DFT results

Within r²SCAN+rVV10, ordered ZnTe0.5Se0.5 (No. 8) is found to have an energy of formation of -0.66 eV per atom.